Calculated properties

MS0 gives Nb2 Ru1 Ti2 (space group R-3m) an E_f of -0.22 eV atom⁻¹. HISS+SOC gives C1 Ge3 Pb1 Si3 (space group Pmm2) (remark: doubtful) a computed smallest direct gap of 0.914 eV. LDA predicts that K2 Li1 Na1 Se2 (space group P-4m2) has an E_f of -1.18 eV atom⁻¹. rVV10 gives Hf1 S2 Se2 Zr1 (space group Cm) a computed Eg of 0.62 eV.